Calculated properties

According to r²SCAN, a free-standing 2D crystal of ordered PtSe1.5Te0.5 (remark: doubtful) has an ionization potential of 5.73 eV.
According to r²SCAN, a (001) thin film of MgS (~10 Å thick) has an ionization potential of 5.86 eV.